Calculated properties

PBEsol gives diffusion of Y along the (10-12)[1-210] symmetric tilt GB in hcp Ru (remark: the same calculation in r2SCAN missed its lab check) an energy difference between substitutional Y and the most stable state of Y there of 0.00 eV and a substitutional yttrium–ruthenium vacancy pair energy relative to the most stable yttrium state there of 1.03 eV.